DFT results

compound & symmetry & system & method & remark & result \\
\hline
Zr2CTe2 & R-3m & - & r2SCAN+rVV10 & - & ΔE$_{f}$ -0.92 eV/atom \\
Ir$_{3}$ReB$_{2}$ & No. 139 & - & time-dependent LDA & - & main EELS peak energy (TDDFT) 29.0 eV \\
AlHf3N2 & P63/mmc & - & r2SCAN & - & volume 14.2 Å³/atom \\
NaLi2NbSe4 & P-1 & - & DD-r2SCANH with spin-orbit coupling & - & calculated band gap 2.34 eV \\
CuAgI$_{2}$ & No. 216 & - & r2SCAN+D4 & - & ΔE$_{f}$ -0.20 eV/atom \\
Ir$_{2}$Os$_{2}$NdB$_{4}$ & No. 81 & - & r2SCAN+rVV10 & 4f moments left out & magnetic moment 0.00 μB per atom \\
BiPb$_{2}$TlTe$_{4}$ & No. 12 & - & r2SCAN+rVV10 & - & lowest optic-mode frequency ω$_{opt}$,min 35 cm⁻¹; ω$_{max}$(Γ) with LO–TO splitting 121 cm⁻¹ \\
BiTh & No. 225 & - & isotropic Eliashberg theory in PBEsol & - & superconducting transition temperature from isotropic Eliashberg theory 0.0 K \\
PbTl$_{2}$Sc$_{6}$Y$_{3}$C$_{3}$ & No. 164 & - & r2SCAN & - & ΔE$_{f}$ -0.71 eV/atom \\
RbBrF & No. 139 & - & r2SCAN+rVV10 & - & volume 25.9 Å³/atom \\
CuPt-type GaInAs$_{2}$ & - & - & r2SCAN with spin-orbit coupling & - & signed inversion gap at the r2SCAN level (positive if normal, negative if inverted) 0.08 eV \\
Pb2TeI2 & P3m1 & carriers: electrons & PBEsol, with HSE06's band energies & - & percentage of n-type resistivity due to acoustic-phonon scattering, rounded to the nearest 5% 0.0 %; HSE06 electron DOS effective mass 0.32 m0 \\